{"formula": "BaZn2Si2", "sg": "I4/mmm", "case": "r2SCAN structure", "xc": "LAK + Boltzmann transport with a constant mean free path", "remark": "not checked against measurements", "transverse Lorentz-force magnetoresistance Δρ/ρ (mean over three axes, B × MFP = 100 T nm) [%]": 3.6, "transverse Lorentz-force magnetoresistance Δρ/ρ (mean over three axes, B × MFP = 1000 T nm) [%]": 71, "ordinary (orbital) longitudinal magnetoresistance averaged over three axes at a field–mean-free-path product of 100 T nm [%]": 2.0, "ordinary (orbital) longitudinal magnetoresistance averaged over three axes at a field–mean-free-path product of 1000 T nm [%]": 24}
{"formula": "the reaction Al(EtCp)I2* → Al(EtCp)I* + I* on Al/Ir-terminated IrAl(110)", "xc": "r²SCAN+rVV10//rev-vdW-DF2", "remark": "this method puts whole depositions too far uphill", "reaction energy for separately adsorbed reactants and products [eV]": -0.50}
{"formula": "clean Mo(110)", "case": "reaction Mo(MeCp)(CO)2(NO) → O* + C8H7MoNO2* (Mo(MeCp)(CO)2(NO) = dicarbonyl(methylcyclopentadienyl)(nitrosyl)molybdenum) at a full inhibitor layer of (dimethylamino)trimethylsilane (bound by SiMe3(NMe2) → SiC5H14N* + ½ H2; 2.0 per nm²), less one molecule per cell,, supercell area of 1.54 nm²", "xc": "r²SCAN+rVV10", "remark": "not checked against measurements", "ΔE_rxn (separated reactants → adsorbed products) [eV]": -9.86}
{"formula": "gas-phase addition MoO2(acac)2 + H2 → Mo(acac)2(OH)2", "case": "acac: acetylacetonate", "xc": "transition-state theory with Eckart tunneling on PBE0-D3(BJ)//ωB97X-D3(BJ)", "remark": "not checked against measurements; needs a change of spin, so may be far slower; may be far slower at low pressure; a path in another spin may be far faster", "log10 of the high-pressure-limit rate constant (cm³ molecule⁻¹ s⁻¹) for the singlet pathway at 100 °C": -33.9, "log10 of the high-pressure-limit rate constant (cm³ molecule⁻¹ s⁻¹) for the singlet pathway at 200 °C": -30.1, "log10 of the high-pressure-limit rate constant (cm³ molecule⁻¹ s⁻¹) for the singlet pathway at 300 °C": -27.2, "log10 of the high-pressure-limit rate constant (cm³ molecule⁻¹ s⁻¹) for the singlet pathway at 400 °C": -25.1}
{"formula": "amorphous SiBCN (hydrogen content 8 at.%, cell composition Si28B24N54C8H10)", "case": "reaction B-N + NH3 → B-NH2 + H-N of one molecule with one B-N bond, attack on B in one BN3 unit, breaking a representative 1.58 Å bond to N with 3 B and 1 Si neighbors at 103°, 106° and 136° to that bond", "xc": "transition-state theory on r²SCAN+rVV10", "remark": "not checked against measurements; the glass is a bond-switching model; other bonds change too; this glass's gap and easiest reactions may be those of defects; may be several orders of magnitude too high; includes the molecule's move from another atom, where it may react more easily; no tunnelling or back reaction", "common logarithm of the rate constant in s⁻¹ at T = 25 °C, given a molecule neighboring the bond": -21.8}
{"formula": "the reaction Hf(NH2)(HI)I2* → Hf(NH2)I2* + HI* on Hf/N-terminated HfN(100)", "xc": "harmonic transition-state theory on r²SCAN+rVV10//rev-vdW-DF2", "remark": "the same calculation in rev-vdW-DF2 missed its lab check on barriers; the program warned about an electronic state; freeing the products takes more than this barrier; a reactant or product has no intact minimum", "log10 of the forward rate constant in s⁻¹ at 200 °C": 10.5, "log10 of the forward rate constant in s⁻¹ at 300 °C": 10.9, "log10 of the forward rate constant in s⁻¹ at 400 °C": 11.1}
{"formula": "gaseous BCl2(NHtBu)⁻", "case": "doublet, anion of: (tert-butylamino)dichloroborane", "xc": "ωB97X-D3(BJ)", "remark": "the ion is at best metastable", "B partial atomic charge (Hirshfeld) [e]": -0.07, "minimum Hirshfeld atomic charge q(Cl) [e]": -0.32, "maximum Cl partial atomic charge (Hirshfeld) [e]": -0.29, "Hirshfeld charge on the tert-butylamido ligand [e]": -0.31, "Hirshfeld spin population on the B atom": 0.62, "lowest Hirshfeld atomic spin density among the Cl atoms": 0.09}
{"formula": "reaction Ru(PhEt)(chd)* → Ru(cyclo[CH2CHCHCHCHCH])(PhEt)* + H* on Ru(0001) precovered with 10.1 H per nm²", "case": "1.59 nm² cell, PhEt: ethylbenzene, chd: 1,3-cyclohexadiene", "xc": "harmonic transition-state theory on r²SCAN+rVV10//rev-vdW-DF2", "remark": "the same calculation in rev-vdW-DF2 missed its lab check on clean surfaces' barriers; the search may have missed a lower arrangement of the layer; may be too fast, as any rise to the separated fragments isn't counted", "log10 of the forward rate constant in s⁻¹ at 200 °C": -0.1, "log10 of the forward rate constant in s⁻¹ at 300 °C": 2.2, "log10 of the forward rate constant in s⁻¹ at 400 °C": 3.8}
{"formula": "B1-phase Al0.67Sc0.33N with Y occupying 12.5% of cation sites", "case": "fully relaxed, single Al26Sc16Y6N48 SQS", "xc": "r²SCAN+rVV10", "ECN(Al)": 5.5, "average length of bonds to Al [Å]": 2.080, "ECN(Sc)": 5.7, "average length of bonds to Sc [Å]": 2.187, "ECN(Y)": 5.8, "average length of bonds to Y [Å]": 2.286}
{"formula": "hydroxylated α-cristobalite SiO2(101) (single silanols, 4.9 OH/nm²)", "case": "reaction O-H* + Si2Cl6 → O-SiCl3* + SiHCl3 (first ligand exchange; SiCl3 = trichlorosilyl), simulation cell of area 1.63 nm²", "xc": "HSE06-D3(BJ)//r²SCAN+rVV10 with a ωB97M-V cluster correction", "remark": "not checked against measurements", "adsorption energy E_ads of the reactant (negative = exothermic) [eV]": -0.68, "reaction energy from separated reactants to separated products [eV]": -1.56, "relative energy of the adsorbed product state before desorption (separated reactants = 0) [eV]": -1.95, "desorption energy E_des of the gaseous product [eV]": 0.39}
{"formula": "gaseous Al(CH3CH(CH2)CH3)2(CH3)", "case": "10 Pa in 100 Pa of N2", "xc": "unimolecular rate theory on CCSD(T)//PBE0-D3(BJ)", "remark": "the same calculation in ωB97M-V missed its lab check on main-group rates", "common logarithm of the total one-step unimolecular decomposition rate constant, in s⁻¹, at 100 °C": -3.2, "common logarithm of the total one-step unimolecular decomposition rate constant, in s⁻¹, at 200 °C": 0.2, "common logarithm of the total one-step unimolecular decomposition rate constant, in s⁻¹, at 300 °C": 2.5, "common logarithm of the total one-step unimolecular decomposition rate constant, in s⁻¹, at 400 °C": 4.1, "temperature at which the overall one-step unimolecular dissociation rate reaches 0.01 s⁻¹ [°C]": 130}
{"formula": "isolated system of one neutral yttrium atom and one neutral technetium atom", "case": "lowest-lying state found, central collision (b = 0), energy in the centre-of-mass frame", "xc": "scalar-relativistic ωB97M-V", "remark": "not checked against measurements", "classical turning point at 1 eV [Å]": 1.750, "classical turning point at 3 eV [Å]": 1.672, "classical turning point at 10 eV [Å]": 1.530, "classical turning point at 30 eV [Å]": 1.353, "classical turning point at 100 eV [Å]": 1.122, "classical turning point at 300 eV [Å]": 0.904}
{"formula": "AlAs(110) clean surface", "case": "reaction PH3(g) → PH2* + H* (dissociative adsorption; PH2 goes to the Al atom and H to the As atom) at two bonded surface atoms (bare Al and bare As), surface supercell of 1.36 nm²", "xc": "r²SCAN+rVV10", "remark": "not checked against measurements", "E_ads before reaction (negative = bound) [eV]": -1.01, "E(product) − E(separated reactants) [eV]": -0.66}
{"formula": "BP", "sg": "F-43m, cubic", "case": "twinned slab bounded by two (111) twin boundaries three interplanar spacings apart, both boundaries taken together, periodic images 55 Å apart", "xc": "HSE06 on r²SCAN geometries", "remark": "not checked against measurements", "calculated Eg without the fault [eV]": 1.959}
{"formula": "amorphous In-Ga-Zn oxide (In:Ga:Zn = 1:1:2)", "case": "Zn atom (neighbours O at 1.94, 1.98, 2.17 and 2.26 Å; nearest metal Ga at 2.72 Å; 2.15 Å from the defect) at an O vacancy (charge +1; the missing O was bonded to 1 In, 1 Ga and 2 Zn; nearest metals Zn at 2.2 Å, Ga at 2.3 Å, In at 2.5 Å, Zn at 2.7 Å and Zn at 2.9 Å)", "xc": "HSE06 on r²SCAN geometries", "remark": "not checked against measurements; a learned potential made the glass; the isotropic part lacks core polarization; this form is never the stable one in HSE06", "a_iso(⁶⁷Zn) [MHz]": 118, "⁶⁷Zn hyperfine tensor eigenvalue closest to zero [MHz]": 108, "intermediate-magnitude ⁶⁷Zn A-tensor principal component [MHz]": 115, "⁶⁷Zn hyperfine coupling Azz (largest-magnitude principal value) [MHz]": 130}
{"formula": "amorphous InGaZnO_x (In/Ga/Zn molar ratio 2/2/1)", "case": "O atom (bonded to 2 In and 1 Ga; 3.18 Å from the defect) at interstitial H (charge -1; as H on metal; nearest metals Ga at 1.8 Å, In at 2.0 Å, In at 2.7 Å, In at 3.0 Å and Ga at 3.0 Å)", "xc": "r²SCAN", "remark": "not checked against measurements; a learned potential made the glass; usually not the lowest form at this charge; without the cell's charged background, about 0.2 eV higher per unit of positive charge; with the core hole its sign may differ", "initial-state contribution to the O 1s binding energy shift from the average over O atoms in the defect-free film [eV]": -0.21, "initial-state chemical shift of the O 1s XPS binding energy from the same atom's defect-free value [eV]": 0.13}